At the r2SCAN level, Ca5Au3 (space group P63/mcm) shows a real dielectric function ε1(633 nm) of -14 and an optical dielectric constant (imaginary part, 633 nm) of 11.
According to r2SCAN, VNiRhIr (space group Pmmm) has a real dielectric function ε1(633 nm) of -8.7 and an optical dielectric constant (imaginary part, 633 nm) of 56.